DFT results

## Ca2PtAu [P21/m], (100) surface, 10.8 Å film
optB88-vdW results
remark: doubtful
density of states within about 0.2 eV of the Fermi level: 0.378 states/eV per atom

## Ti3TaW4 [Cmm2], (100) surface, 4.7 Å film
HSE06 hybrid DFT results
density of states within about 0.2 eV of the Fermi level: 0.599 states/eV per atom

## In2AlPAs2 [P-3m1]
HSE06 hybrid DFT results
density of states within about 0.2 eV of the Fermi level: 0.402 states/eV per atom

## Ti-Cu-Al compound Ti3CuAl2 [P2/m], (001) surface, 6.8-Å-thick slab
rev-vdW-DF2 results
density of states within about 0.2 eV of the Fermi level: 1.220 states/eV per atom

## Fe2Al, (0001) film, about 10 Å thick ({111} on the underlying cubic axes), with Co for the outermost Fe
optB86b-vdW results
density of states within about 0.2 eV of the Fermi level: 0.911 states/eV per atom
spin polarisation near the Fermi level: -49.91 %
largest spin moment on one atom: 2.100 μB

## ordered Ta2W0.5Mo0.5 [P4/mmm], (110) surface, 6.8-Å-thick slab
N12 results
density of states within about 0.2 eV of the Fermi level: 1.145 states/eV per atom

## francium lead antimonide FrPbSb [C2/m]
r2SCAN meta-GGA results
density of states within about 0.2 eV of the Fermi level: 0.142 states/eV per atom

## Mo-Ru-Ni compound MoRu2Ni [Imm2], (100) surface, 5.4-Å-thick slab
r2SCAN meta-GGA results
density of states within about 0.2 eV of the Fermi level: 1.351 states/eV per atom

## Au-Ag-In compound Au6Ag5In, (001) film, approximately 12 Å in thickness, {110}-oriented with respect to the parent tetragonal axes
LDA (VWN) results
remark: doubtful
density of states within about 0.2 eV of the Fermi level: 0.342 states/eV per atom

## Co-Cu-Al compound Co2Cu2Al [I4/mmm], (101) surface, 8.2-Å-thick slab
DFT-LDA results
density of states within about 0.2 eV of the Fermi level: 1.093 states/eV per atom
spin polarisation near the Fermi level: -57.30 %
largest spin moment on one atom: 1.391 μB

## Fe-Pt-Ga compound FePt3Ga [C2/c]
r2SCAN meta-GGA results
density of states within about 0.2 eV of the Fermi level: 0.410 states/eV per atom
spin polarisation near the Fermi level: -24.78 %
largest spin moment on one atom: 3.410 μB

## Ru2LaSiAs [I4mm]
SG4 results
density of states within about 0.2 eV of the Fermi level: 0.449 states/eV per atom

## Ta-V-Mn compound Ta4VMn5 [P4/mmm], (101) surface, 11.7-Å-thick slab
r2SCAN+rVV10 results
density of states within about 0.2 eV of the Fermi level: 0.508 states/eV per atom

## orthorhombic RuB2
DFT (PBEsol) results
density of states within about 0.2 eV of the Fermi level: 0.215 states/eV per atom

## V-Pd-Cu compound VPd2Cu, (110) film, ~8 Å thick, outermost Cu replaced by Au
r2SCAN meta-GGA results
density of states within about 0.2 eV of the Fermi level: 0.784 states/eV per atom

## Cr-Ir compound CrIr4, (110) film, thickness ≈ 8 Å, indexed as {210} in the underlying cubic cell
DFT-LDA results
density of states within about 0.2 eV of the Fermi level: 1.442 states/eV per atom
spin polarisation near the Fermi level: 4.80 %
largest spin moment on one atom: 0.334 μB

## Fe-Cu-Al compound FeCuAl [P4/nmm], (100) surface, 5.8-Å-thick slab
r2SCAN meta-GGA results
density of states within about 0.2 eV of the Fermi level: 0.391 states/eV per atom
spin polarisation near the Fermi level: -20.38 %
largest spin moment on one atom: 3.019 μB

## NiZnAl4 [I41/amd], (110) surface, 8.2 Å film
DFT (PBEsol) results
density of states within about 0.2 eV of the Fermi level: 0.450 states/eV per atom

## TiCuAl [P-6m2], (11-20) surface, 8.4 Å film
r2SCAN meta-GGA results
density of states within about 0.2 eV of the Fermi level: 0.939 states/eV per atom

## indium telluride In3Te [P4/mmm], (110) surface, 8.3-Å-thick slab
HSE03 results
remark: doubtful
density of states within about 0.2 eV of the Fermi level: 0.260 states/eV per atom

## Ni-Cu-In compound Ni3Cu5In4 [P-3m1], (10-10) surface, 11.1-Å-thick slab
DFT (PBEsol) results
density of states within about 0.2 eV of the Fermi level: 0.505 states/eV per atom

## TiNi5, (010) film, about 10 Å thick, with Pd for the outermost Ni
BEEF-vdW results
density of states within about 0.2 eV of the Fermi level: 0.699 states/eV per atom

## Pt-Cu-Al compound PtCuAl3 [P3m1], (11-20) surface, 4.2-Å-thick slab
DFT (PBEsol) results
density of states within about 0.2 eV of the Fermi level: 0.385 states/eV per atom

## Mg-Y-Pt compound MgYPt2 [P4/mmm], (110) surface, 7.3-Å-thick slab
DFT (PBEsol) results
remark: doubtful
density of states within about 0.2 eV of the Fermi level: 0.301 states/eV per atom

## V2CrMn [Fm-3m], (110) surface, 8.1 Å film
vdW-DF2 results
density of states within about 0.2 eV of the Fermi level: 1.063 states/eV per atom

## Rh-Zn-Sn compound RhZnSn [F-43m]
r2SCAN meta-GGA results
density of states within about 0.2 eV of the Fermi level: 0.480 states/eV per atom
mean Fermi velocity: 8.790 10⁵ m/s

## scandium molybdenum arsenide Sc6MoAs2 [P-62m]
TM results
density of states within about 0.2 eV of the Fermi level: 0.618 states/eV per atom

## Ca-Mg-Ag-Ga compound CaMgAgGa [F-43m], (110) surface, 4.9-Å-thick slab
r2SCAN meta-GGA results
density of states within about 0.2 eV of the Fermi level: 0.422 states/eV per atom

## zirconium palladium hydride Zr2PdH2 [I4/mmm], (100) surface, 6.3-Å-thick slab
HSE12s+SOC results
density of states within about 0.2 eV of the Fermi level: 0.544 states/eV per atom

## HfPd2In [P4/mmm], (110) surface, 4.7 Å film
r2SCAN+SOC results
remark: doubtful
density of states within about 0.2 eV of the Fermi level: 0.762 states/eV per atom

## lanthanum copper oxide La4Cu2O [I4/mmm], (100) surface, 4.9-Å-thick slab
r2SCAN meta-GGA results
density of states within about 0.2 eV of the Fermi level: 1.170 states/eV per atom

## CuO [I4/m], (100) surface, 3.4 Å film
HSE06 hybrid DFT results
density of states within about 0.2 eV of the Fermi level: 0.457 states/eV per atom